Simulation summary

With DFT (PBEsol), we obtain for the band of the rock of CH3 bonded to N (the 3rd highest in wavenumber of 5 such; 2 modes per cell) at the reacting site after the step O-H* + SiMe2(NMe2)2 → O-SiMe(NMe2)2* + CH4 on hydroxylated α-cristobalite SiO2(101) (single silanols, 4.9 OH/nm²) (computational cell 1.6 nm² in area) (remark: not checked against measurements; the product may have lower forms) an IR band intensity per simulation cell (electric field along the surface normal) of 1.4 km/mol.
Calculations on the band of the bend of NH bonded to Hf and Si (mixed with the wag of NH2 bonded to Si; the lower in wavenumber of 2 such; one mode per cell) at the reacting site after the step N-H* + HfCl4 → N-HfCl3* + HCl on Si(100)-(2×1):H,NH2 (one of each per dimer, NH2 at the same end of every dimer in a row) (computational cell 1.2 nm² in area) with rev-vdW-DF2 (remark: not checked against measurements; the product may have lower forms) yield an IR band intensity per simulation cell (electric field along the surface normal) of 2.9 km/mol.
Calculations on the band of the C-H stretch of CH3 bonded to N (the 2nd highest in wavenumber of 3 such; 3 modes per cell) at the reacting site after the step N-H* + SiMe2(NMe2)2 → N-SiMe(NMe2)2* + CH4 on β-Si3N4(0001) with 6.0 NH2 and 6.0 NH per nm² (1.5 nm² cell) with rev-vdW-DF2 (remark: not checked against measurements; the product may have lower forms) yield an IR band intensity per simulation cell (electric field along the surface normal) of 22 km/mol.
With r2SCAN+rVV10, we obtain for the band of the bend of OH bonded to two Al and Hf (the higher in wavenumber of 2 such; 2 modes per cell) at the reacting site after the step O-HfCl3* + H2O → O-HfCl2(OH)* + HCl (earlier: HfCl4 binds at O-H and loses Cl as HCl) on hydroxylated α-Al2O3(0001) slab bearing 15.3 bridging OH per square nanometer of surface (computational cell 1.4 nm² in area) (remark: not checked against measurements; the product may have lower forms) an IR band intensity per simulation cell (electric field along the surface normal) of 85 km/mol.